Zn₃HgCdPbSe₆ in Cm was studied in rev-vdW-DF2 (remark: doubtful: it includes the strain energy of another functional's geometry), where its formation energy referenced to the Cm phases of PbCd₂Zn₃Se₆ and PbHg₂Zn₃Se₆ equals 1.988 meV/atom.